Relaxed structures from a DFT study of the As vacancy at the Ga core of the Frank partial of vacancy type in GaAs (F-43m)

They can include metastable forms and reference structures, such as a clean host or a free molecule. Learned potentials proposed many of the starting structures, and made any amorphous part.

The defect in the dipole's cell (As307Ga308, charge +1), relaxed in r2SCAN:
615
Lattice="21.3215 -21.2769 -1.8854 20.0624 21.2769 1.9412 0 0 16.0337" pbc="T T T"
As 23.966 -11.87 0.04
Ga 26.282 -11.035 0.014
As 26.276 -8.574 0.012
Ga 21.678 -7.771 0.034
Ga 28.505 -7.58 0.003
As 33.068 -7.441 0.019
Ga 7.863 -6.645 0.044
Ga 35.279 -6.26 0.042
As 21.656 -5.332 0.026
As 28.462 -5.155 0.01
Ga 23.93 -4.548 0.014
As 7.912 -4.174 0.03
Ga 30.533 -3.9 0.04
As 35.287 -3.733 0.039
Ga 10.274 -3.618 -0.035
Ga 3.356 -2.959 0.03
As 24.138 -2.133 0.021
As 3.502 -0.473 0.041
As 19.113 -18.341 0.095
Ga 21.5 -17.578 0.093
As 21.586 -15.115 0.069
Ga 23.941 -14.334 0.053
Ga 16.943 -14.108 0.078
As 16.991 -11.644 0.068
Ga 19.336 -10.958 0.058
Ga 12.424 -10.409 0.079
As 19.359 -8.51 0.052
As 12.439 -7.954 0.088
Ga 14.805 -7.392 0.054
As 14.837 -4.96 0.055
Ga 17.18 -4.33 0.057
Ga 37.649 -2.851 0.051
As 17.241 -1.911 0.082
Ga 19.555 -1.178 0.059
Ga 12.7 -0.592 0.09
As 37.725 -0.355 0.051
As 26.465 0.84 0.123
Ga 14.953 2.122 0.212
Ga 26.545 -1.661 0.406
As 12.598 1.741 0.866
Ga 27.215 -4.004 1.783
Ga 9.467 7.589 1.776
As 7.36 6.194 1.929
As 14.092 7.663 1.916
As 9.525 10.053 1.866
As 16.308 11.027 1.944
Ga 11.684 11.345 1.903
Ga 27.459 -14.28 2.024
As 27.471 -11.773 2.025
Ga 22.812 -11.038 2.045
Ga 29.674 -10.593 2.003
As 22.828 -8.577 2.037
As 29.747 -8.118 2.008
Ga 25.136 -7.75 2.01
Ga 31.889 -6.766 2.023
As 25.114 -5.288 1.994
Ga 20.588 -4.463 2.043
As 31.898 -4.245 2.017
As 4.506 -3.84 2.032
Ga 6.894 -3.168 2.033
Ga 34.081 -2.923 2.039
Ga 22.986 -1.256 1.99
As 7.175 -0.652 2.02
As 34.106 -0.312 2.049
Ga 4.817 0.318 2.019
Ga 31.917 0.945 2.044
As 22.992 1.165 2.046
Ga 25.314 1.889 1.988
As 4.971 2.822 2.007
As 32.158 3.441 2.042
Ga 7.377 3.612 2.012
Ga 34.542 4.022 2.034
As 25.315 4.303 2.029
As 18.537 4.521 2.043
Ga 27.649 4.907 2.039
Ga 20.826 5.297 2.028
As 34.647 6.508 2.018
As 27.725 7.34 2.019
As 20.847 7.735 1.994
Ga 30.102 7.851 2.018
Ga 23.164 8.462 2.002
Ga 16.339 8.585 1.959
As 30.12 10.309 2.004
As 23.19 10.907 1.985
Ga 25.527 11.595 1.994
Ga 18.615 11.863 1.963
As 25.562 14.043 1.98
As 18.639 14.319 1.952
Ga 20.98 15.098 1.966
As 21.047 17.559 1.958
As 22.685 -18.406 2.102
Ga 17.948 -17.487 2.099
As 25.12 -15.141 2.06
As 18.066 -15.01 2.082
Ga 20.427 -14.275 2.074
As 20.476 -11.811 2.061
As 13.541 -11.342 2.072
Ga 15.893 -10.721 2.071
As 15.912 -8.27 2.07
As 8.955 -7.573 2.056
Ga 18.258 -7.627 2.059
Ga 11.303 -6.966 2.062
As 18.277 -5.19 2.063
As 11.319 -4.482 2.067
Ga 13.725 -4.113 2.062
As 20.684 -2.028 2.052
As 13.703 -1.717 2.07
Ga 16.079 -1.074 2.074
Ga 38.963 0.456 2.054
As 16.254 1.317 2.088
Ga 18.521 2.092 2.06
Ga 13.991 5.269 2.123
As 11.565 4.76 2.531
As 12.743 1.505 3.381
As 10.846 6.903 3.651
As 28.359 -4.972 3.828
Ga 28.449 -7.427 3.929
Ga 12.899 8.289 3.899
As 12.891 10.723 3.914
Ga 15.134 11.774 3.947
As 15.15 14.252 3.937
As 17.507 17.597 3.946
As 19.977 20.874 3.95
Ga 26.273 -11.016 4.024
As 26.271 -8.544 4.015
As 12.443 -7.94 4.044
Ga 21.689 -7.762 4.048
As 33.07 -7.45 4.027
As 21.688 -5.318 4.047
Ga 23.992 -4.584 4.028
Ga 30.517 -3.866 3.966
As 35.285 -3.733 4.044
Ga 3.357 -2.963 4.028
As 24.023 -2.141 4.042
Ga 19.554 -1.168 4.045
As 3.507 -0.477 3.999
Ga 1.17 0.397 3.996
As 26.442 1.13 4.026
Ga 21.86 2.011 4.048
Ga 15.04 2.116 4.024
As 8.555 2.617 4.04
As 35.626 3.053 4.043
Ga 3.753 3.655 3.992
As 21.916 4.442 4.04
Ga 24.228 5.159 4.042
Ga 17.432 5.346 4.045
As 31.211 6.922 4.027
Ga 33.574 7.475 4.025
As 24.278 7.594 4.005
As 17.441 7.779 3.984
Ga 26.613 8.263 3.999
Ga 19.738 8.581 3.999
As 26.641 10.697 3.993
As 19.751 11.029 3.975
Ga 29.014 11.243 4.004
Ga 22.079 11.786 3.986
As 22.122 14.244 3.973
Ga 24.475 14.962 3.985
Ga 17.471 15.127 3.954
Ga 19.878 18.396 3.957
As 19.116 -18.341 4.106
Ga 21.503 -17.579 4.106
As 21.586 -15.114 4.081
Ga 23.941 -14.332 4.066
Ga 16.951 -14.103 4.084
As 23.961 -11.863 4.05
As 16.999 -11.64 4.073
Ga 19.344 -10.951 4.067
Ga 12.434 -10.394 4.061
As 19.369 -8.503 4.062
Ga 14.806 -7.371 4.08
Ga 7.856 -6.641 4.06
Ga 35.278 -6.262 4.05
As 14.829 -4.933 4.089
Ga 17.177 -4.325 4.069
As 7.898 -4.167 4.062
Ga 37.647 -2.849 4.061
As 17.241 -1.906 4.06
Ga 12.705 -0.782 4.13
As 37.723 -0.353 4.059
Ga 8.248 0.113 4.145
As 30.585 0.538 4.103
Ga 35.382 0.526 4.052
As 19.562 1.26 4.09
As 28.738 4.097 4.068
As 15.169 4.509 4.082
Ga 31.128 4.462 4.056
Ga 10.265 -3.642 4.173
Ga 11.027 3.102 4.246
Ga 29.732 -1.654 4.453
Ga 26.142 -1.155 4.458
As 10.351 -1.223 4.812
Ga 28.636 1.819 4.87
Ga 9.553 7.347 5.773
As 9.591 9.906 5.815
Ga 29.687 -10.598 5.909
As 29.712 -8.091 5.923
As 7.348 6.158 5.889
As 13.996 7.531 5.931
Ga 11.684 11.326 5.912
Ga 27.493 -14.296 6.032
As 27.483 -11.781 6.014
Ga 25.138 -7.762 6.032
Ga 31.867 -6.768 6.013
As 25.137 -5.31 6.039
Ga 27.391 -4.383 5.977
As 31.865 -4.249 5.998
As 4.469 -3.856 6.042
Ga 34.069 -2.941 6.042
Ga 4.669 0.339 6.028
As 4.955 2.824 5.995
Ga 7.377 3.605 6.011
As 25.355 4.328 6.038
Ga 27.683 5.055 6.047
Ga 20.81 5.286 6.046
As 34.656 6.517 6.033
As 27.714 7.45 6.026
As 20.861 7.727 6.001
Ga 30.109 7.878 6.024
Ga 16.254 8.516 5.978
Ga 23.175 8.463 6.007
As 30.131 10.33 6.012
As 23.193 10.906 5.992
As 16.286 10.98 5.957
Ga 25.534 11.575 6.003
Ga 18.596 11.839 5.975
As 25.561 14.03 5.993
As 18.63 14.302 5.962
Ga 20.974 15.087 5.974
As 21.047 17.552 5.963
As 22.698 -18.404 6.114
Ga 17.949 -17.485 6.108
As 25.139 -15.14 6.067
As 18.065 -15.007 6.092
Ga 20.424 -14.274 6.083
As 20.476 -11.811 6.072
As 13.536 -11.313 6.08
Ga 22.809 -11.041 6.057
Ga 15.896 -10.728 6.078
As 22.832 -8.582 6.052
As 15.917 -8.284 6.073
As 8.97 -7.578 6.062
Ga 18.26 -7.628 6.068
Ga 11.354 -7.093 6.076
As 18.279 -5.194 6.07
As 11.406 -4.665 6.081
Ga 20.59 -4.467 6.057
Ga 13.739 -4.008 6.096
Ga 6.835 -3.17 6.063
As 20.632 -2.032 6.07
As 27.753 -1.955 6.079
As 13.854 -1.564 6.137
Ga 22.928 -1.257 6.076
Ga 16.202 -1.03 6.082
As 6.926 -0.637 6.081
As 34.148 -0.326 6.064
Ga 38.974 0.455 6.064
Ga 31.987 0.919 6.104
As 22.951 1.166 6.052
As 16.056 1.373 6.131
Ga 25.235 1.902 6.053
Ga 18.388 2.109 6.079
As 32.174 3.439 6.067
Ga 34.549 4.034 6.05
As 18.509 4.533 6.07
Ga 13.9 5.082 6.07
As 12.108 3.442 6.381
As 10.382 -1.187 7.339
Ga 28.626 1.827 7.336
As 10.704 6.879 7.826
Ga 12.832 8.211 7.925
As 12.874 10.674 7.921
As 15.144 14.245 7.944
Ga 26.284 -11.035 8.029
As 26.285 -8.576 8.029
Ga 28.527 -7.599 7.995
As 33.059 -7.441 8.019
As 28.501 -5.189 7.979
Ga 23.997 -4.548 8.047
As 7.912 -4.175 8.047
Ga 30.555 -3.888 8.017
Ga 10.274 -3.618 7.982
Ga 3.356 -2.959 8.047
As 24.103 -2.112 8.049
Ga 8.335 0.209 7.96
Ga 1.169 0.399 8.035
As 8.587 2.828 8.039
Ga 3.774 3.658 8
As 28.746 4.126 8.042
As 21.926 4.445 8.047
Ga 24.23 5.176 8.031
As 31.215 6.946 8.033
Ga 33.577 7.499 8.031
As 24.277 7.605 8.021
As 17.451 7.778 7.981
Ga 26.614 8.263 8.049
Ga 19.747 8.576 7.996
As 26.64 10.696 8.02
As 19.752 11.024 7.982
Ga 29.01 11.243 8.014
Ga 15.114 11.758 7.951
Ga 22.08 11.774 7.997
As 22.114 14.232 7.983
Ga 24.461 14.95 7.99
Ga 17.467 15.125 7.961
As 17.509 17.597 7.953
Ga 19.885 18.399 7.964
As 20.004 20.878 7.957
As 19.116 -18.341 8.112
Ga 21.501 -17.578 8.11
As 21.587 -15.115 8.086
Ga 23.942 -14.335 8.069
Ga 16.952 -14.097 8.096
As 23.968 -11.871 8.056
As 17.001 -11.633 8.086
Ga 19.346 -10.947 8.076
Ga 12.429 -10.402 8.097
As 19.374 -8.497 8.072
As 12.442 -7.948 8.105
Ga 21.695 -7.756 8.059
Ga 14.809 -7.388 8.073
Ga 7.863 -6.646 8.062
Ga 35.271 -6.258 8.055
As 21.7 -5.31 8.059
As 14.84 -4.956 8.074
Ga 17.184 -4.327 8.078
As 35.277 -3.73 8.054
Ga 37.643 -2.85 8.066
As 17.237 -1.908 8.104
Ga 19.547 -1.17 8.093
Ga 26.358 -1.211 8.126
Ga 12.702 -0.59 8.108
As 3.502 -0.473 8.057
As 37.724 -0.354 8.07
As 30.562 0.517 8.092
Ga 35.382 0.523 8.076
As 26.403 1.16 8.064
As 19.57 1.258 8.054
Ga 21.866 2.015 8.062
As 35.63 3.051 8.053
As 15.112 4.527 8.116
Ga 31.134 4.494 8.053
Ga 17.39 5.348 8.082
Ga 14.958 2.123 8.232
Ga 10.726 4.369 8.152
Ga 29.613 -1.684 8.296
As 12.602 1.743 8.882
Ga 9.462 7.605 9.771
As 9.511 10.075 9.847
As 7.36 6.2 9.94
As 14.092 7.666 9.933
Ga 11.678 11.347 9.908
Ga 27.459 -14.284 10.039
As 27.471 -11.781 10.04
Ga 29.681 -10.613 10.007
As 29.756 -8.15 10.015
Ga 25.144 -7.771 10.038
Ga 31.893 -6.79 10.037
As 25.143 -5.318 10.042
Ga 27.398 -4.395 9.996
As 31.902 -4.277 10.024
As 4.506 -3.84 10.049
Ga 6.894 -3.168 10.049
As 7.175 -0.652 10.037
Ga 4.818 0.319 10.035
As 4.972 2.823 10.022
Ga 7.377 3.616 10.026
As 34.658 6.524 10.036
As 27.73 7.351 10.04
As 20.851 7.733 10.016
Ga 30.104 7.868 10.038
Ga 23.171 8.449 10.034
Ga 16.34 8.585 9.976
As 30.123 10.322 10.022
As 23.194 10.898 10.009
As 16.308 11.027 9.962
Ga 25.529 11.592 10.014
Ga 18.615 11.862 9.981
As 25.562 14.041 9.998
As 18.638 14.318 9.97
Ga 20.98 15.096 9.983
As 21.047 17.558 9.975
As 22.685 -18.407 10.118
Ga 17.95 -17.487 10.115
As 25.12 -15.144 10.076
As 18.067 -15.009 10.099
Ga 20.428 -14.276 10.092
As 20.478 -11.813 10.079
As 13.546 -11.335 10.09
Ga 22.813 -11.045 10.063
Ga 15.898 -10.714 10.089
As 22.835 -8.587 10.058
As 15.917 -8.264 10.087
As 8.955 -7.573 10.075
Ga 18.263 -7.622 10.077
Ga 11.303 -6.966 10.08
As 18.288 -5.185 10.08
As 11.317 -4.481 10.083
Ga 20.601 -4.456 10.067
Ga 13.724 -4.111 10.078
Ga 34.066 -2.924 10.056
As 20.69 -2.02 10.077
As 27.728 -1.964 10.068
As 13.703 -1.714 10.09
Ga 22.995 -1.25 10.066
Ga 16.079 -1.071 10.098
As 34.082 -0.296 10.069
Ga 38.965 0.456 10.071
Ga 31.903 1.016 10.094
As 22.988 1.174 10.069
As 16.26 1.32 10.109
Ga 25.286 1.958 10.08
Ga 18.529 2.092 10.085
As 32.172 3.491 10.068
Ga 34.558 4.041 10.054
As 25.308 4.356 10.063
As 18.543 4.521 10.064
Ga 27.655 4.918 10.07
Ga 13.989 5.272 10.14
Ga 20.832 5.296 10.054
As 11.559 4.771 10.547
As 12.742 1.51 11.398
As 10.835 6.92 11.657
Ga 12.894 8.294 11.912
As 12.882 10.728 11.925
Ga 26.271 -11.039 12.047
As 26.275 -8.578 12.045
Ga 28.506 -7.589 12.014
As 33.069 -7.457 12.048
As 28.504 -5.193 11.995
Ga 30.566 -3.903 12.02
Ga 3.356 -2.962 12.044
As 3.508 -0.477 12.015
Ga 1.171 0.396 12.012
Ga 15.04 2.118 12.041
Ga 3.753 3.654 12.008
As 31.213 6.943 12.046
Ga 33.578 7.484 12.043
As 24.283 7.576 12.045
As 17.44 7.779 12.002
Ga 26.614 8.258 12.025
Ga 19.738 8.58 12.019
As 26.641 10.694 12.014
As 19.751 11.029 11.993
Ga 29.013 11.243 12.025
Ga 15.128 11.775 11.961
Ga 22.079 11.784 12.004
As 22.122 14.242 11.99
As 15.142 14.254 11.95
Ga 24.474 14.962 12.002
Ga 17.466 15.127 11.969
As 17.502 17.597 11.961
Ga 19.875 18.396 11.973
As 19.978 20.874 11.965
As 19.115 -18.343 12.123
Ga 21.501 -17.583 12.123
As 21.584 -15.119 12.099
Ga 23.939 -14.341 12.084
Ga 16.949 -14.103 12.101
As 23.959 -11.876 12.069
As 16.999 -11.64 12.09
Ga 19.345 -10.95 12.084
Ga 12.43 -10.398 12.079
As 19.374 -8.5 12.078
As 12.441 -7.943 12.061
Ga 21.695 -7.757 12.064
Ga 14.804 -7.372 12.097
Ga 7.856 -6.641 12.078
Ga 35.275 -6.259 12.067
As 21.707 -5.312 12.064
As 14.826 -4.934 12.103
Ga 24.01 -4.555 12.057
Ga 17.173 -4.324 12.082
As 7.897 -4.166 12.079
As 35.279 -3.731 12.061
Ga 37.643 -2.849 12.077
As 24.113 -2.121 12.064
As 17.247 -1.906 12.08
Ga 29.576 -1.715 12.116
Ga 19.563 -1.17 12.077
Ga 26.362 -1.207 12.088
Ga 12.703 -0.778 12.148
As 37.723 -0.353 12.073
As 30.549 0.493 12.089
Ga 35.381 0.523 12.06
As 26.408 1.156 12.089
As 19.57 1.259 12.115
Ga 21.871 2.011 12.083
As 8.554 2.62 12.055
As 35.63 3.052 12.059
As 28.747 4.101 12.092
As 21.922 4.441 12.068
As 15.168 4.511 12.1
Ga 31.129 4.491 12.077
Ga 24.241 5.135 12.114
Ga 17.432 5.347 12.063
Ga 10.264 -3.642 12.19
Ga 8.247 0.115 12.161
Ga 11.025 3.109 12.26
As 10.35 -1.222 12.829
Ga 28.623 1.814 12.861
Ga 9.552 7.346 13.792
As 9.587 9.902 13.837
As 7.347 6.156 13.907
As 13.989 7.534 13.947
Ga 11.68 11.32 13.932
As 27.485 -11.794 14.04
Ga 29.704 -10.642 13.967
As 29.751 -8.152 14.013
Ga 25.137 -7.752 14.046
Ga 31.88 -6.778 14.044
Ga 27.422 -4.393 13.999
Ga 4.669 0.339 14.045
As 4.954 2.823 14.012
Ga 7.377 3.605 14.028
As 34.654 6.514 14.049
As 27.709 7.429 14.048
As 20.86 7.726 14.02
Ga 30.102 7.87 14.048
Ga 16.248 8.517 13.993
Ga 23.175 8.463 14.032
As 30.127 10.324 14.032
As 23.192 10.906 14.012
As 16.28 10.981 13.972
Ga 25.533 11.575 14.021
Ga 18.592 11.84 13.99
As 25.561 14.029 14.01
As 18.627 14.303 13.976
Ga 20.971 15.089 13.988
As 21.045 17.553 13.977
As 22.697 -18.406 14.131
Ga 17.946 -17.488 14.123
As 25.138 -15.144 14.086
As 18.062 -15.01 14.108
Ga 20.422 -14.276 14.1
Ga 27.494 -14.305 14.055
As 20.474 -11.813 14.088
As 13.527 -11.327 14.097
Ga 22.808 -11.043 14.073
Ga 15.888 -10.737 14.094
As 22.833 -8.585 14.067
As 15.911 -8.291 14.088
As 8.969 -7.581 14.08
Ga 18.254 -7.633 14.081
Ga 11.352 -7.095 14.093
As 25.145 -5.304 14.063
As 18.268 -5.198 14.079
As 11.404 -4.666 14.097
Ga 20.576 -4.467 14.059
As 31.881 -4.256 14.053
Ga 13.737 -4.009 14.111
As 4.469 -3.854 14.058
Ga 6.835 -3.168 14.08
Ga 34.074 -2.939 14.066
As 20.67 -2.036 14.084
As 27.734 -1.96 14.056
Ga 22.986 -1.272 14.073
Ga 16.201 -1.031 14.099
As 6.925 -0.636 14.097
As 34.143 -0.326 14.07
Ga 38.974 0.453 14.077
Ga 31.971 0.909 14.061
As 22.956 1.148 14.085
As 16.055 1.372 14.147
Ga 18.387 2.108 14.098
As 32.172 3.431 14.062
Ga 34.545 4.031 14.061
As 25.368 4.234 14.103
As 18.507 4.533 14.088
Ga 27.671 5.029 14.077
Ga 13.896 5.085 14.085
Ga 20.809 5.285 14.068
As 13.852 -1.564 14.153
Ga 25.274 1.767 14.165
As 12.104 3.445 14.396
Ga 28.58 1.764 15.341
As 10.381 -1.187 15.356
Ga 29.63 -1.692 15.754
As 10.7 6.88 15.849
Ga 12.828 8.211 15.946
As 12.871 10.673 15.942
Ga 8.334 0.209 15.977
Ga 3.773 3.655 16.018
Ga 24.238 5.159 16.047
As 31.203 6.912 16.049
Ga 33.563 7.483 16.047
As 24.276 7.592 16.04
As 17.447 7.78 15.995
Ga 19.742 8.579 16.01
As 26.638 10.691 16.037
As 19.749 11.026 15.997
Ga 29.008 11.24 16.033
Ga 15.111 11.758 15.968
Ga 22.076 11.781 16.01
As 15.143 14.245 15.96
As 22.112 14.237 15.998
Ga 24.46 14.952 16.006
Ga 17.466 15.125 15.977
As 17.509 17.597 15.969
Ga 19.884 18.399 15.98
As 20.004 20.877 15.973
Ga 1.168 0.397 16.052
As 30.565 0.497 16.052
Ga 35.383 0.521 16.077
As 19.566 1.252 16.07
Ga 21.863 2.006 16.078
As 8.586 2.828 16.057
As 35.627 3.047 16.065
As 28.726 4.069 16.06
As 21.926 4.439 16.064
As 15.108 4.527 16.13
Ga 31.115 4.45 16.059
Ga 17.386 5.35 16.096
Ga 26.611 8.257 16.063
Ga 10.725 4.37 16.17
